First-principles data

We ran PBE0 on YScAl2N4 (space group Pmm2, No. 25) and found that its computed direct band gap is 2.802 eV.

We ran MACE-MPA-0+D3(BJ) (machine-learned potential) on ordered Sn0.75Ge0.25O2 (space group Cmmm, No. 65) (remark: without LO-TO splitting) and found that its highest optical phonon frequency at Γ is 743 cm⁻¹.